cubic perovskite MoBaO3 (No. 221) was studied in GGA-PBE, where its volume equals 13 Å³ per atom. B11 AgTi (-0.75% uniaxial strain along [100]) was studied in GGA-PBEsol (remark: without LO-TO splitting), where its top optical phonon equals 301 cm⁻¹. Within GGA-PBE, cubic intermetallic AgNi2Al (No. 216) (at 6 GPa) is found to have a density of states within about 0.2 eV of the Fermi level of 0.585 states/eV per atom and a mean Fermi velocity of 5.536 10⁵ m/s. Within r²SCAN, rutile (TiO2) (-3% biaxial strain in the (100) plane) is found to have a lowest optical phonon at the zone centre (negative if imaginary) of 115.9 cm⁻¹. orthorhombic Pd2GeIn (No. 21) (at 7.5 GPa) was studied in SCAN, where its density of states within about 0.2 eV of the Fermi level equals 0.449 states/eV per atom and its mean Fermi velocity equals 6.187 10⁵ m/s. trigonal Tl2LiInCl6 (thallium lithium indium chloride) (No. 164) (+2% uniaxial strain along [0001], other dimensions held) was studied in GGA-PBE, where its mean distance to the nearest neighbour equals 2.709 Å, its shortest distance from In to its first shell of neighbours equals 2.543 Å and its longest distance from In to its first shell of neighbours equals 2.543 Å. Within GGA-PBE, hexagonal TaP (tantalum phosphide) (No. 187) is found to have a density of 11.05 g/cm³, a mean distance to the nearest neighbour of 2.541 Å, a lattice constant a of 3.320 Å, a lattice constant c of 3.337 Å and a mean distance from the P site to its 6 nearest neighbours of 2.541 Å. Experiment gives TaP (I41md) a density of 11.1 g/cm³ (given as specific gravity). Within LDA, orthorhombic Ti2SiGe (No. 47) (-2% uniaxial strain along [001]) is found to have a density of states within about 0.2 eV of the Fermi level of 0.565 states/eV per atom, an energy relative to the unstrained cell of 1.681 meV/atom and a uniaxial stress, positive in tension of -1.517 GPa. Fe3PtPd (P4mm) was studied in GGA-PBE (remark: doubtful: it includes the strain energy of another functional's geometry), where its energy of formation equals -0.1 eV per atom. Within Stillinger-Weber (force field), Cd6S4TeSe (R3) is found to have a lowest optical phonon at the zone centre (negative if imaginary) of 81.60 cm⁻¹. Within r²SCAN, trigonal intermetallic MnRuCo2Pb2 (No. 164) (+1.5% uniaxial strain along [1-100]) is found to have a density of states within about 0.2 eV of the Fermi level of 0.478 states/eV per atom, a spin polarisation near the Fermi level of 9.29 % and a largest spin moment on one atom of 3.768 μB. rhombohedral In3AlSb4 (indium aluminum antimonide) (No. 160) was studied in GGA-PBE, where its density equals 5.130 g/cm³, its mean distance to the nearest neighbour equals 2.798 Å, its lattice constant a equals 4.615 Å, its lattice constant c equals 45.19 Å and its mean distance from the Sb site to its first shell of neighbours equals 2.822 Å.